First-principles data

Within rev-vdW-DF2//r²SCAN+rVV10, tetrakis(dimethylamido)zirconium adsorbed on a full inhibitor layer of acetic acid (bound by AcOH → C2H3O2* + ½ H2; 5.6 per nm²) on bare TiN(100) surface (1.78 nm² periodic slab model) (remark: not checked against measurements; its electronic state is in doubt) is found to have an energy of molecular adsorption, with negative values meaning bound of -0.32 eV.
Si-N bond breaking by H2O (H3PO4-assisted, aqueous, Si3N4 cluster model Si(NHSiH3)3-NH2) (3 additional explicit H₂O, etchant at 1 mol L⁻¹, alternative pathway (associative) rather than the lowest found) was studied in ωB97M-V/C-PCM//B3LYP-D4 (remark: this method missed its lab check; ωB97M-V's Si-N barriers are far below those from measured etch rates), where its ΔG‡ at 25 °C (maximum rise in G from the reactants or any prior minimum) equals 57.5 kJ/mol.
Within harmonic transition-state theory on optB88-vdW//rev-vdW-DF2, the reaction Mo(NO)* → Mo* + NO* on Mo(111) (remark: the same calculation in rev-vdW-DF2 missed its lab check on barriers; only an estimate, as no saddle converged) is found to have a lg(k_fwd/s⁻¹) at 200 °C of 10.2, a lg(k_fwd/s⁻¹) at 300 °C of 10.7, a lg(k_fwd/s⁻¹) at 400 °C of 11.0 and a 300 °C reverse rate constant per site at unit coverages, log10(k/s⁻¹) of 8.8.
Within ωB97M-V/SMD//B3LYP-D4, the second transition state in the aqueous cleavage of the Si-Si bond of SiH2-SiH2 in the ring SiH2(SiH2)3 (a cluster model of amorphous silicon) by HF2⁻ (3 further explicit waters, etchant at 1 mol/L, associative path; at this point: Si-Si breaks) is found to have a Wiberg bond index of the Si–Si bond to the leaving group of 0.47, a charge of the central Si in Knizia's intrinsic atomic orbital scheme of 0.69 e and an IAO charge on the leaving Si of -0.21 e.
Within rev-vdW-DF2, the elementary step *RhCl(CO)2 + *SiH3 → *Rh(CO)2 + *SiH3Cl on the Si-terminated RhSi(011) surface (MnP structure, b < a < c) (remark: this method puts whole depositions too far uphill) is found to have a surface reaction energy ΔE, each adsorbate in its own cell of 0.50 eV.
Within rev-vdW-DF2, BOC(CH3)(CHC(CH3)(O))* on Rh(111) is found to have a q_ads (Bader) of -0.19 e, a work function change upon adsorption at one adsorbate per 1.01 nm² of -0.66 eV and a highest harmonic vibrational frequency of the adsorbate of 3045 cm^-1.
a free-standing (112) film of 8 cation layers cut from tetragonal (P42/nmc) Hf0.5Zr0.5O2 (indexed on a 3.6 × 3.6 × 5.2 Å cell, Hf and Zr in alternate planes, with 3 × (O replaced by NH) on each face per 37 Å² cell) was studied in r²SCAN+rVV10 (remark: not checked against measurements), where its mean QTAIM charge of the cations in cation plane 1 from the surface (top and bottom averaged) equals 2.53 e, its mean QTAIM charge of the cations in cation plane 2 from the surface (top and bottom averaged) equals 2.60 e, its mean QTAIM charge of the cations in cation plane 3 from the surface (top and bottom averaged) equals 2.66 e and its mean QTAIM charge of the cations in cation plane 4 from the surface (top and bottom averaged) equals 2.68 e.
The reaction Ge-O + HF → Ge-F + H-O of one molecule with one Ge-O bond in non-crystalline GeO2 (at one 1.76 Å bond picked as typical, with the attacked Ge bonded to O at 1.74, O at 1.76, O at 1.76 and O at 1.77 Å, and the leaving O to 2 Ge at an angle of 126° to the bond) was studied in r²SCAN on r²SCAN+rVV10 geometries (remark: not checked against measurements; a learned potential made the glass), where its encounter complex energy relative to the infinitely separated molecule and glass equals -0.32 eV.
Within PBE0-D3(BJ), gaseous NbO(OEt)3 is found to have a shortest center-to-ligand Nb-O distance of 1.703 Å, a longest Nb-O bond length, centre to ligand of 1.890 Å, an intrinsic atomic orbital partial charge on the central niobium of 1.71 e and a Q_Bader of the central Nb of 2.72 e.
Within rev-vdW-DF2, cyclo[CH(CH(CH3)2)CH2CH2CH(CH3)CH2CH2] adsorbed on Ru(0001) (remark: this method missed its lab check) is found to have an E_ads (negative if bound) of -1.10 eV and a formation energy relative to CH4(g) and H2(g) of 5.13 eV.
Within rev-vdW-DF2//r²SCAN+rVV10, the reaction HfCp(NMe2)3 → C11H22HfN3* + H* (by C-H scission; HfCp(NMe2)3 = (cyclopentadienyl)tris(dimethylamido)hafnium) at a full inhibitor layer of butanoic acid (bound by nPrCOOH → C4H7O* + O* + ½ H2; 4.0 per nm²), less one molecule per cell, on clean (110) surface of tungsten (1.48 nm² periodic slab model) (remark: not checked against measurements) is found to have an energy of the transition state with respect to the separated reactants of -0.47 eV, an activation energy Ea referenced to the adsorbed state of 0.92 eV, a ΔE‡ shift of the TS level by the inhibitor (inhibited − uninhibited, best site on each) of 2.20 eV and an energy change of reaction from isolated reactants to adsorbed products of -1.28 eV.
polar orthorhombic HfO2 (space group Pca2₁) ((101)-oriented film, -1% biaxial strain) was studied in r²SCAN+rVV10, where its Hf effective coordination number equals 6.8, its average bond length lav of Hf equals 2.125 Å, its O effective coordination number equals 3.4 and its average bond length lav of O equals 2.123 Å.
Within RPBE//rev-vdW-DF2, AlBr2Cl adsorbed on the Al/Sc-terminated Al3Sc(111) surface (remark: the same calculation in rev-vdW-DF2 missed its lab check on binding energies) is found to have a harmonic-oscillator adsorption free energy at 10 Pa, 200 °C of 0.23 eV, a harmonic-oscillator adsorption free energy at 10 Pa, 300 °C of 0.48 eV and a harmonic-oscillator adsorption free energy at 10 Pa, 400 °C of 0.73 eV.
Ru at the Σ11 (113)[1-10] symmetric tilt grain boundary in fcc Cu (most stable site, one solute atom per 0.85 nm²) was studied in r2SCAN meta-GGA, where its r_min(Ru–Cu) measured from the solute equals 2.56 Å, its Q_Bader(Ru solute) equals -0.23 e, its Hirshfeld magnetic moment on the Ru solute atom equals 0.00 μB and its site volume of the Ru solute from Voronoi tessellation equals 12.5 Å^3.
Within PBEsol + Boltzmann transport with a constant mean free path, Y2Cu2In (space group P4/mbm) (r2SCAN structure) (remark: the same calculation in r2SCAN missed its lab check) is found to have an ordinary Hall coefficient for B ∥ a and ωcτ ≪ 1 at 295 K (RH < 0 for electrons) of 0.298 ×10⁻¹⁰ m³/C, a low-field ordinary Hall coefficient RH at 295 K for B ∥ c of 2.11 ×10⁻¹⁰ m³/C and an ordinary RH at 295 K (low-field limit, directional average, negative if electron-like) of 0.901 ×10⁻¹⁰ m³/C.
Within HSE06+rVV10 on r²SCAN+rVV10 geometries, one Zn atom on free-standing monolayer GaS with one S vacancy in the upper face (where it lands from above, in a periodic sheet of 63 atoms) is found to have an E_HOMO vs. vacuum level on the side with the atom of -5.98 eV and a LUMO energy referenced to vacuum at the atom-bearing face of -3.89 eV.
Within r2SCAN meta-GGA, a Ga atom (bonded to 4 O; 2.94 Å from the defect) at interstitial H (charge +1; as a hydroxyl; nearest metals Zn at 2.3 Å, Zn at 2.4 Å, In at 2.6 Å, Zn at 2.7 Å and Ga at 2.9 Å) in low-density amorphous structure of InGaZnO4 at 4.75 grams per cubic centimetre (remark: such values missed their lab check; a learned potential made the glass) is found to have a ⁷¹Ga quadrupolar coupling constant C_Q of -18.4 MHz and an electric field gradient asymmetry parameter of 0.72.
The H-S pair, with H interstitial and S substituting off-center for Al, in aluminum (space group #225) (supercell size: 108 sites) was studied in r2SCAN meta-GGA (remark: not checked against measurements; may include binding to the vacancy beside S), where its Eb of the most stable configuration found (Eb > 0 for attraction) equals 0.415 eV.
substitutional F at the O site in a-InGaZnO with In:Ga:Zn = 2:1:1 (on a fourfold O site with Zn (1.99, 2.02 Å) and In (2.15, 2.17 Å) neighbors in the pristine host, Fermi energy at the conduction band edge, with respect to ½F2 and ½O2) was studied in r2SCAN meta-GGA (remark: a learned potential made the glass; not checked against measurements; one site in one model), where its E^f (q = +1) equals -1.01 eV.
Within scalar-relativistic r²SCAN, a two-atom system of uncharged Li and Ir in free space (lowest-energy state found, ratio of the interatomic potential to the unscreened nuclear repulsion) (remark: not checked against measurements) is found to have a ratio of the interatomic potential to the unscreened nuclear Coulomb repulsion at 0.4 Å of 0.0861, a ratio of the interatomic potential to the unscreened nuclear Coulomb repulsion at 0.45 Å of 0.0692, a ratio of the interatomic potential to the unscreened nuclear Coulomb repulsion at 0.5 Å of 0.0559 and a ratio of the interatomic potential to the unscreened nuclear Coulomb repulsion at 0.6 Å of 0.0373.
Ir (fcc) sigma-9 (114)[1-10] symmetric tilt boundary containing Cl (on an Ir site at a distance of 1.1 Å from the grain boundary plane, 1 solute atom per 1.25 nm² of boundary) was studied in r2SCAN meta-GGA (remark: this method missed its lab check), where its solute segregation energy, referenced to a substitutional site in bulk Ir (negative values favour segregation) equals -1.83 eV.
An In atom (bonded to 6 O at 2.13 to 2.36 Å) in amorphous In-Ga-Zn oxide (In:Ga:Zn = 5:1:6) (defect-free, quenched sample 4) was studied in HSE06 on r²SCAN geometries (remark: such values missed their lab check, which had only other elements; a learned potential made the glass), where its ¹¹⁵In quadrupolar coupling constant C_Q equals 225 MHz.
Within ωB97M-V//PBE0-D3(BJ), the gas-phase reaction Ge(dmamp)2 + HF → GeF(dmamp) + Hdmamp (dmamp: 1-dimethylamino-2-methyl-2-propoxo) (remark: not checked against measurements; the reactants first form a complex; the barrier from the reactants' complex may be much higher) is found to have a single-step enthalpy barrier at 298 K from separated reactants of -2.7 kJ/mol, a one-step Gibbs activation energy at 298 K and 1 bar with respect to the free reactants of 41 kJ/mol, a one-step Gibbs activation energy at 500 K and 1 bar with respect to the free reactants of 72 kJ/mol and a one-step Gibbs activation energy at 700 K and 1 bar with respect to the free reactants of 104 kJ/mol.
a two-atom system of uncharged Ga and W in free space (head-on impact, CM-frame energies, lowest electronic state obtained) was studied in scalar-relativistic Hartree-Fock (remark: not checked against measurements), where its r_min at 300 eV equals 0.884 Å, its r_min at 1000 eV equals 0.660 Å and its r_min at 3000 eV equals 0.4852 Å.
Ta5Sb4 (space group #87) (structure optimized with r2SCAN) was studied in HSE06 + Boltzmann transport with a constant mean free path (remark: the same calculation in r2SCAN missed its lab check; a component's sign depends on the scattering that is assumed), where its ordinary Hall coefficient for B ∥ a and ωcτ ≪ 1 at 295 K (RH < 0 for electrons) equals 0.659 ×10⁻¹⁰ m³/C, its low-field ordinary Hall coefficient RH at 295 K for B ∥ c equals -16.1 ×10⁻¹⁰ m³/C and its ordinary RH at 295 K (low-field limit, directional average, negative if electron-like) equals -4.93 ×10⁻¹⁰ m³/C.
an O vacancy holding two H in amorphous Ga-Zn oxide (Ga:Zn = 1:2) (mean over sites) was studied in r2SCAN meta-GGA (remark: a learned potential made the glass; not checked against measurements), where its energy change per H on filling the vacancy from H2 gas (negative if energy is released), charge state 0 when empty and 0 when filled, EF = EC equals -0.03 eV and its energy change per H on filling the vacancy from H2 gas (negative if energy is released), charge state +2 when empty and 0 when filled, EF = EC equals -0.19 eV.
Os at an interstitial site in silicon (charge -1, spin 1/2, about D2d symmetry, nucleus: Si with 4 Si at 2.35 to 2.38 Å and 1 Os at 2.70 Å, 2.7 Å from the atom with the most spin, mean of 4 alike) was studied in HSE06 hybrid DFT (remark: rough, as it's sensitive to the k-mesh; the isotropic part lacks core polarization), where its ²⁹Si principal hyperfine coupling constant (smallest in magnitude) equals 9.59 MHz, its ²⁹Si A-tensor principal component of second-largest magnitude equals 10.2 MHz and its silicon-29 hyperfine interaction along the principal axis of strongest coupling equals 10.9 MHz.
monoclinic (P21/c) Hf0.5Zr0.5O2 with Y on 6.25% and Ce on 3.12% of cation sites and compensating vacancies on 1.56% of O sites (fully relaxed, single Zr15Hf14Y2CeO63 SQS) was studied in r2SCAN meta-GGA (remark: not checked against measurements), where its total energy relative to the ferroelectric orthorhombic phase (Pca21) equals -37.5 meV per formula unit.
Cu on Si's site in 4H-SiC (space group P63mc) (4H polytype, charge +1, spin 1, on the hexagonal site of Si, about C1 symmetry, nucleus: C with 3 Si at 1.87 Å and 1 Cu at 2.02 Å, with the most spin, mean of 2 alike) was studied in HSE06 hybrid DFT, where its carbon-13 contact hyperfine coupling equals 28.9 MHz, its ¹³C anisotropic hyperfine parameter b (A∥ = a + 2b) equals 19.1 MHz, its Voronoi spin population of the atom equals 0.417 electrons, its local s-channel spin population (PAW-sphere projection) equals 0.015 electrons and its p contribution to the site's PAW-sphere spin magnetisation equals 0.224 electrons.
the gas-phase dissociation SeH(OMe) → Se(OMe) + H was studied in r²SCAN-D4//ωB97X-D3(BJ) (remark: not checked against measurements), where its BDE at 0 K equals 2.88 eV.
Within ωB97M(2)//PBE0-D3(BJ), the gas-phase reaction V(NtBu)(OiPr)3 → V(NtBu)H(OiPr)2 + Me2CO (remark: not checked against measurements; the saddle lies below the separated products) is found to have a one-step enthalpic barrier at 298 K of 172.9 kJ/mol.
Within B3LYP-D4/C-PCM, the intermediate in the aqueous cleavage of the Si-O bond of Si(OH)3-OTi(OH)3 (a cluster model of a silicate of Ti) by HF2⁻ (3 further explicit waters, etchant at 1 mol/L, associative path; at this point: adduct) is found to have a r(Si–O_leaving) of 1.657 Å, a Si–F distance to the incoming group of 1.755 Å and an angle of the new bond relative to the bond to the leaving group of 91 °.